DFT results

TiRuCoGa in F-43m | HSE06 | enthalpy of formation -0.67 eV atom⁻¹
YAlCO in R-3m | r2SCAN | enthalpy of formation -1.92 eV atom⁻¹